Q: What does r2SCAN shifted to the HSE06 gap give for orthorhombic CsUOsO6 in Imma?
A: The direct absorption at 589 nm is 12 per μm.

Q: What does r2SCAN+U shifted to the HSE06 gap give for Fe8SiO12 in P21/m?
A: The direct absorption at 589 nm is 4.0 per μm.